Computed values

| Formula | Space group | Case | Method | Remark | Total bismuth spin population [electrons] | Total silicon spin population [electrons] |
|---|---|---|---|---|---|---|
| diamond cubic Si | Fd-3m | Bi on Si's site next to a vacancy of Si, charge +1, spin 1, about Cs symmetry | PBEsol on HSE06 geometries | the ground state is unsure; not a gapped ground state in this method | 0.06 | 1.94 |